Simulation summary

Calculations on a Cu-on-Ca antisite defect (Cu_Ca) in CaCu2O4 (space group No. 88) with r2SCAN with HSE06 band edges yield a no. of unpaired e⁻ (charge +1) of 0.00, a no. of unpaired e⁻ (charge 0) of 1 and a no. of unpaired e⁻ (charge -1) of 0.00.